[non-spin-polarized r2SCAN+rVV10//rev-vdW-DF2 in VASP] the reaction Hf(NH3)Cl4* → Hf(HCl)(NH2)Cl3* on HfN(100) (remark: the same calculation in rev-vdW-DF2 missed its lab check; these minima needn't be the lowest): Ea (forward, from the last local minimum before the TS) = 0.559 eV, reverse activation barrier from the local minimum immediately after the transition state = 0.014 eV
[non-spin-polarized r2SCAN+rVV10//rev-vdW-DF2 in VASP] reaction Al(C2H5)2F* → Al(C2H5)2* + F* on Ni2Al3(10-11) (remark: the same calculation in rev-vdW-DF2 missed its lab check; these minima needn't be the lowest): Ea (forward, from the last local minimum before the TS) = 0.387 eV, reverse activation barrier from the local minimum immediately after the transition state = 0.564 eV
[non-spin-polarized r2SCAN+rVV10//rev-vdW-DF2 in VASP] reaction Cu(dmap)* → Cu(CH3N(CH3)CH2C(CH3)O)* + H* on η2-CuAl(001), dmap: 1-dimethylamino-2-propoxide (remark: the same calculation in rev-vdW-DF2 missed its lab check; these minima needn't be the lowest): Ea (forward, from the last local minimum before the TS) = 1.225 eV, reverse activation barrier from the local minimum immediately after the transition state = 0.044 eV
[non-spin-polarized r2SCAN+rVV10//rev-vdW-DF2 in VASP] dissociation step *CHCHCCHCHCHCC → *CHCCHCHCHCC + *CH on the (100) facet of Rh (remark: the same calculation in rev-vdW-DF2 missed its lab check; these minima needn't be the lowest): Ea (forward, from the last local minimum before the TS) = 0.892 eV, reverse activation barrier from the local minimum immediately after the transition state = 1.188 eV
[non-spin-polarized r2SCAN+rVV10//rev-vdW-DF2 in VASP] reaction Mo(N(CH3)2)(NH2)* → Mo(N(CH3)2)* + NH2* on β-Mo2N(001) (remark: the same calculation in rev-vdW-DF2 missed its lab check; these minima needn't be the lowest): Ea (forward, from the last local minimum before the TS) = 1.072 eV, reverse activation barrier from the local minimum immediately after the transition state = 0.165 eV
[non-spin-polarized r2SCAN+rVV10//rev-vdW-DF2 in VASP] the reaction HCO* → CH* + O* on NiAl(100) (remark: the same calculation in rev-vdW-DF2 missed its lab check; these minima needn't be the lowest): Ea (forward, from the last local minimum before the TS) = 0.450 eV, reverse activation barrier from the local minimum immediately after the transition state = 1.514 eV
[non-spin-polarized r2SCAN+rVV10//rev-vdW-DF2 in VASP] reaction Ti(CH3CH(CH2)O)* → Ti* + CH3CH(CH2)O* on C54-TiSi2(131) (remark: the same calculation in rev-vdW-DF2 missed its lab check; these minima needn't be the lowest): Ea (forward, from the last local minimum before the TS) = 0.509 eV, reverse activation barrier from the local minimum immediately after the transition state = 0.416 eV
[non-spin-polarized r2SCAN+rVV10//rev-vdW-DF2 in VASP] the reaction AlH2(N(CH3)3)* → AlH2* + N(CH3)3* on D023-ZrAl3(110) (remark: the same calculation in rev-vdW-DF2 missed its lab check; these minima needn't be the lowest): Ea (forward, from the last local minimum before the TS) = 0.778 eV, reverse activation barrier from the local minimum immediately after the transition state = 0.431 eV